crystal & symmetry & system & theory & result \\
\hline
PtHgAs & P4/nmm & under 1.5 GPa & DFT-PBE & cell volume per atom 19.2 A^3/atom \\
Ca2Si (dicalcium silicide) & P6_3/mmc & - & DFT-PBE & density of states within about 0.2 eV of the Fermi energy 0.095 states/eV per atom \\